Computed values

hydroxylated (101) surface of α-cristobalite SiO2, 4.9 OH nm⁻², all single silanols, reaction O-Sb(OEt)2* + Sb(SiMe3)3 → O-Sb(OEt)(Sb(SiMe3)2)* + SiMe3(OEt) (ligand swap with a co-reactant; following O-H* + Sb(OEt)3 → O-Sb(OEt)2* + EtOH; the grafted Sb is bonded to one O of the surface), surface cell area 1.63 nm² by r2SCAN+rVV10 (remark: not checked against measurements) => reactant adsorption energy (negative if bound) -0.89 eV, net reaction energy including product desorption, from separated reactants to separated products -0.74 eV, E_rxn at the most stable site found (separated products vs. separated reactants) -1.07 eV, energy of reaction from isolated reactants to adsorbed products, before any product desorbs -0.59 eV